First-principles data

When Al₂Ga₃InN₆ (Cm, monoclinic) is calculated with DFT (PBEsol), the electron effective mass is 0.19 m₀.